| formula | symmetry | case | experiment | theory | remark | result |
|---|---|---|---|---|---|---|
| Cl2 Co1 | - | two-dimensional crystal, +1% uniaxial strain along a shortest lattice vector | - | WC | - | E_vac − E_CBM 6.09 eV |
| GeC | P63/mmc | - | - | rev-vdW-DF2 | - | a-axis lattice constant 3.233 Å; unit cell dimension c 7.185 Å; density 4.321 g/cm^3; average nearest-neighbour interatomic distance 1.867 Å |
| Au1 Pt1 | P4/mmm | - | - | PBEsol | - | volume 16.0 Å^3/atom |
| C2 Si1 Ta1 | P6_3mc | - | - | PBE | without LO-TO splitting | ω_max(Γ) 713 cm^-1 |
| Ba1 Br1 I1 | P3m1 | - | - | optB88-vdW | - | C33 11.77 GPa; C44 5.97 GPa |
| Mo1 S4 W1 | - | two-dimensional crystal, +1.5% uniaxial strain along a shortest lattice vector, other dimensions held | - | PBEsol | - | theoretical lowest direct band-gap energy E_dir 1.737 eV |
| Al1 La1 O3 | I4/mcm | +3% uniaxial strain along [001], other dimensions held | - | PET-MAD-S 1.6 (machine-learned potential) | - | min. optical phonon freq. at Γ (imag. as negative) 24.59 cm^-1 |
| wolframite-type ScTaO4 | - | - | - | PBEsol | - | a-axis lattice constant 4.797 Å; cell parameter along the b axis 5.671 Å; unit cell dimension c 5.097 Å; density 6.946 g/cm^3; average nearest-neighbour interatomic distance 1.954 Å; β angle of the conventional unit cell 91.42 deg |
| As1 Bi1 In12 P6 Sb4 | Cm | - | - | MACE-MPA-0 (machine-learned potential) | - | volume 30.9 Å^3/atom |
| Al4 In2 N5 P1 | P3m1 | - | - | PBEsol | - | a-axis lattice constant 3.352 Å; unit cell dimension c 16.59 Å; density 4.511 g/cm^3; average nearest-neighbour interatomic distance 1.956 Å; shortest Al–neighbor distance in the first coordination shell 1.865 Å; first-shell Al bond distance (max.) 2.010 Å |
| Mg2 O5 Zn3 | Cm | -1.2% biaxial strain in the (001) plane | - | rigid-ion Morse (force field) | - | volume 11.8 Å^3/atom |
| Mg7 Pb1 Se6 Te2 | Amm2 | +2.4% uniaxial strain along [001] | - | PBEsol | - | hole effective mass (harmonic mean over directions) 2.072 m₀; E_strain 1.034 meV atom⁻¹; uniaxial normal stress (compression negative) 0.497 GPa |
| Cs2 S3 | Cmc2_1 | - | - | PBE | - | electron band mass 0.72 m₀ |
| Nb1 O6 Pb2 Zr1 | P4/mmm | +2.4% uniaxial strain along [100], other dimensions held | - | PET-OMAD-S (machine-learned potential) | - | E_strain 5.873 meV atom⁻¹; uniaxial normal stress (compression negative) 5.584 GPa |
| Si7 Sn1 | P3m1 | +2.4% uniaxial strain along [0001] | - | SCAN | - | mean density of states in a window of roughly ±0.2 eV centred on E_F 0.092 states/eV per atom |
| Be1 Ge1 P4 Sn1 Zn1 | I-4 | +2.25% shear strain between [001] and [110] | - | r2SCAN | - | theoretical band gap E_g 1.21 eV |
| Zr3N2O3 | Cmc21 | -2.25% biaxial strain in the (001) plane | - | AM05 | - | theoretical lowest direct band-gap energy E_dir 2.818 eV |
| F2 I1 N1 Ti2 | Pmmm | - | - | PBEsol | - | density 4.968 g/cm^3; average nearest-neighbour interatomic distance 2.132 Å; a-axis lattice constant 3.219 Å; cell parameter along the b axis 3.904 Å; unit cell dimension c 7.305 Å; average I-site bond length (4 nearest neighbors) 2.897 Å |
| Hg1 Te2 Zn1 | P-4m2 | -4.5% uniaxial strain along [001] | - | HSE06@PBE | - | theoretical band gap E_g 0.84 eV |
| Ga2 P1 Sb1 | P-4m2 | - | - | PET-OMAD-S (machine-learned potential) | - | C44 43.67 GPa; ν (Hill average) 0.264; empirically estimated Vickers hardness 5.159 GPa; longitudinal sound velocity v_l (polycrystalline) 4.595 km/s; transverse sound velocity v_t of the polycrystalline aggregate 2.600 km/s; Debye temperature Θ_D from the average sound velocity 298.5 K |
| C4 Ta1 Zr3 | Pm-3m | - | - | LAK | doubtful: it includes the strain energy of another functional's geometry | formation energy -0.91 eV atom⁻¹ |
| Mo1 Se8 W3 | Imm2 | - | - | GFN1-xTB (tight binding) | - | hole effective mass (harmonic mean over directions) 1.147 m₀ |
| Al2 Co2 Ti1 | I4/mmm | +2% biaxial strain in the (001) plane | - | PBE | - | volume 13.5 Å^3/atom |
| O2 Sn1 Zn1 | Pm | on the lattice of CdSnO2 | - | rev-vdW-DF2 | - | average nearest-neighbour interatomic distance 2.001 Å; average Zn-site bond length (4 nearest neighbors) 2.323 Å |
| Ir1 Pt3 Si4 | Pm | -2.4% biaxial strain in the (010) plane | - | r2SCAN | - | mean density of states in a window of roughly ±0.2 eV centred on E_F 0.199 states/eV per atom; E_strain 15.69 meV atom⁻¹; mean in-plane normal stress in the tension-positive convention -7.492 GPa |
| Ta6GeSi | Pm-3 | - | - | MACE-MPA-0 (machine-learned potential) | - | G_H 102.5 GPa; aggregate Young's modulus Y (VRH) 269.3 GPa; C11 405.0 GPa; C12 159.3 GPa; C44 90.78 GPa; ν (Hill average) 0.314 |
| Mn2NiS2Se | P3m1 | - | - | PBEsol | doubtful | volume 15.1 Å^3/atom |
| MnFeCo3Pt3 | R-3m | - | - | PBE | - | theoretical band gap E_g 0.00 eV |
| C1 Mo1 Si1 | I4mm | +1.6% biaxial strain in the (001) plane | - | PBEsol | - | mean density of states in a window of roughly ±0.2 eV centred on E_F 0.415 states/eV per atom; mean magnitude of the group velocity on the Fermi surface 4.440 10⁵ m/s; E_strain 6.354 meV atom⁻¹; mean in-plane normal stress in the tension-positive convention 5.709 GPa |
| Cd1 Mg4 S5 | R3m | - | - | PET-MAD-S 1.6 (machine-learned potential) | - | G_H 19.22 GPa; aggregate Young's modulus Y (VRH) 51.95 GPa; C11 86.13 GPa; C12 49.18 GPa; C13 40.19 GPa; C33 93.58 GPa |
| As4 Mg3 Pt3 | P-43m | - | - | PBE | doubtful: it includes the strain energy of another functional's geometry | formation energy -0.23 eV atom⁻¹ |
| Ga1 Sb1 | - | - | bulk modulus 56.3 GPa (zincblende) | PBEsol | - | bulk modulus K 52 GPa |